Simulation summary

[PBEsol] HfTiC2 (space group R-3m), dilute Co impurity: Co solution energy E_sol = 1.70 eV, enthalpy of solution of Co at saturation = 1.74 eV, relaxation volume of the Co solute = 8.2 Å3
[PBEsol] Hf3SiC (space group Cmcm), dilute Co impurity: Co solution energy E_sol = 0.35 eV, enthalpy of solution of Co at saturation = 1.17 eV, relaxation volume of the Co solute = -1.7 Å3
[r2SCAN] Nb3B2 (space group P4/mbm), dilute Co solute: Co solution energy E_sol = 0.60 eV, enthalpy of solution of Co at saturation = 0.69 eV, relaxation volume of the Co solute = -5.9 Å3
[PBEsol] Sc3Si5 (space group P-62m), dilute Co impurity: Co solution energy E_sol = -0.57 eV, enthalpy of solution of Co at saturation = 0.94 eV, relaxation volume of the Co solute = -2.0 Å3
[r2SCAN] Mo3N2 (space group R-3m), dilute Co solute: Co solution energy E_sol = 0.89 eV, enthalpy of solution of Co at saturation = 0.89 eV, relaxation volume of the Co solute = -3.6 Å3